crystal; space group; method; result
ordered Ba0.75Sr0.25Po; Pm-3m, cubic; PET-MAD-S 1.6 (machine-learned potential); average volume per atom 44.3 Å³ per atom
MoP2V; P3m1, trigonal; MS2; density of states within about 0.4 eV of the Fermi energy 0.496 states/eV per atom